single missing O atom in a stack of monoclinic HfO2(010) between two TiN(001) electrodes with 7.5 further O atoms per nm², in monoclinic HfO2, 7.1 Å from the outermost electrode layer at interface 1, site with 4 Hf nearest neighbours, areal density 9.4×10¹³ cm⁻² by HSE06 (remark: one site in one model; only metastable here; another charge is nearly as low) → charge state at the electrode's Fermi level 2 e, number of Bader electrons that the electrode gains from the defect 0.74, shortest distance across the vacancy, Hf-Hf 3.68 Å